compound & symmetry & system & functional & DOS within ~0.4 eV of E_F [states/eV per atom] & average in-plane stress (σ_xx + σ_yy)/2 (tensile > 0) [GPa] \\
\hline
Pt3RhCu2Al6 & I4mm & +2% biaxial strain in the (001) plane & N12 & 0.366 & 3.585 \\